Task: estimate the HISS result for Mo1 Ta4 in #166.
Answer: density of states within about 0.2 eV of the Fermi level 0.776 states/eV per atom, shear modulus (Hill average) 85.11 GPa, Young's modulus (Hill average) 226.5 GPa, elastic constant C11 320.9 GPa, elastic constant C12 176.8 GPa and elastic constant C13 156.2 GPa

Task: estimate the rVV10+SOC result for Ba2 Cu1 Zn1 in #160.
Answer: density of states within about 0.2 eV of the Fermi level 0.868 states/eV per atom

Q: What does LAK give for Mg3GaN in Pm-3m?
A: The density of states within about 0.2 eV of the Fermi level is 0.279 states/eV per atom.

Q: What does r2SCAN give for MgHfZnGa in Pmmm (on the lattice of MgTiZnGa)?
A: The density of states within about 0.2 eV of the Fermi level is 0.291 states/eV per atom and the mean Fermi velocity is 6.747 10⁵ m/s.

Task: estimate the HSE06 result for S1 Se5 W2 Zr1 in #156.
Answer: density of states within about 0.2 eV of the Fermi level 0.195 states/eV per atom

Q: What does vdW-DF-cx give for HfAlC2 in P4/mmm?
A: The density of states within about 0.2 eV of the Fermi level is 0.599 states/eV per atom and the mean Fermi velocity is 4.421 10⁵ m/s.

Task: estimate the WC result for Al2 Ge1 Si1 in #8.
Answer: density of states within about 0.2 eV of the Fermi level 0.426 states/eV per atom

Q: What does r2SCAN+SOC give for Ir2In2B in Immm?
A: The density of states within about 0.2 eV of the Fermi level is 0.306 states/eV per atom.

Task: estimate the v2-sregTM result for C3 Ge5 in #8 (ε_biax = +2% in the (001) plane, all other strains zero).
Answer: density of states within about 0.2 eV of the Fermi level 0.093 states/eV per atom

Task: estimate the HSE06 result for Nb3 Ta4 in #139.
Answer: density of states within about 0.2 eV of the Fermi level 1.191 states/eV per atom

Task: estimate the HSE06 result for Sc2 Se1 in #129 (lattice fixed to that of Sc2S).
Answer: density of states within about 0.2 eV of the Fermi level 0.476 states/eV per atom

Q: What does PBEsol give for Rh3 Sb1 Zn2 in #164?
A: The density of states within about 0.2 eV of the Fermi level is 0.549 states/eV per atom, the shear modulus (Hill average) is 46.85 GPa, the Young's modulus (Hill average) is 130.0 GPa, the elastic constant C11 is 287.5 GPa, the elastic constant C12 is 158.7 GPa and the elastic constant C13 is 134.5 GPa.

Q: What does r2SCAN+rVV10 give for Ni5 Ta1 in #216 (uniaxial [111] strain of +2.4%)?
A: The density of states within about 0.2 eV of the Fermi level is 0.715 states/eV per atom.

Task: estimate the rSCAN result for Au1 Ca2 Pd1 in #38.
Answer: density of states within about 0.2 eV of the Fermi level 0.389 states/eV per atom and mean Fermi velocity 5.888 10⁵ m/s

Task: estimate the r2SCAN result for L12 Ni3Sn in #221.
Answer: density of states within about 0.2 eV of the Fermi level 0.668 states/eV per atom, mean Fermi velocity 1.505 10⁵ m/s and resistivity times mean free path, ρλ (mean over directions) 28.44 10⁻¹⁶ Ω m²

Task: estimate the PBEsol result for AuB3 in P-6m2 (on the lattice of IrB3).
Answer: density of states within about 0.2 eV of the Fermi level 0.057 states/eV per atom, Drude plasma energy (mean over directions) 4.284 eV, Drude plasma energy (in the basal plane) 4.071 eV, Drude plasma energy (along c) 4.680 eV, resistivity times mean free path, ρλ (mean over directions) 27.77 10⁻¹⁶ Ω m² and resistivity times mean free path, ρλ (in the basal plane) 30.77 10⁻¹⁶ Ω m²

Q: What does revTPSS give for C1 Hf2 N3 Ta2 in #99 (lattice fixed to that of Hf2Zr2CN3)?
A: The density of states within about 0.2 eV of the Fermi level is 0.347 states/eV per atom.

Q: What does HSE06 give for Al1 In1 Y2 in #38?
A: The density of states within about 0.2 eV of the Fermi level is 0.685 states/eV per atom.

Task: estimate the HSE06 result for Al2LaZn3 in P6/mmm.
Answer: density of states within about 0.2 eV of the Fermi level 0.452 states/eV per atom

Task: estimate the TASK result for Cl5 Fr2 O1 W1 in #107.
Answer: density of states within about 0.2 eV of the Fermi level 0.551 states/eV per atom

Q: What does r2SCAN give for B2 CoGa in #221 (ε_biax = +3% in the (111) plane, all other strains zero)?
A: The density of states within about 0.2 eV of the Fermi level is 0.693 states/eV per atom, the mean Fermi velocity is 2.451 10⁵ m/s, the energy relative to the unstrained cell is 28.78 meV/atom and the mean in-plane stress, positive in tension is 12.28 GPa.

Q: What does WC give for Ag1 Ti1 in #221?
A: The density of states within about 0.2 eV of the Fermi level is 0.939 states/eV per atom, the mean Fermi velocity is 2.921 10⁵ m/s, the spin polarisation near the Fermi level is 4.58 % and the largest spin moment on one atom is 0.693 μB.

Q: What does r2SCAN give for Pt1 Ru1 in #164 (lattice fixed to that of RuNi)?
A: The density of states within about 0.2 eV of the Fermi level is 1.031 states/eV per atom, the mean Fermi velocity is 4.290 10⁵ m/s, the Drude plasma energy (mean over directions) is 7.729 eV, the Drude plasma energy (in the basal plane) is 7.948 eV, the Drude plasma energy (along c) is 7.271 eV and the resistivity times mean free path, ρλ (mean over directions) is 4.785 10⁻¹⁶ Ω m².

Task: estimate the PBEsol+SOC result for Ca1 Co2 Ge2 in #139.
Answer: density of states within about 0.2 eV of the Fermi level 0.452 states/eV per atom